Computed values

Formula, Symmetry, Functional, Remark, Magnetization M [Bohr magnetons per atom]
ScSmRb₂Te₄, R3̄m, PBEsol, 4f moments left out, 0.00
Cu₂PuLa₂, P4/mbm, PBE, -, 0.00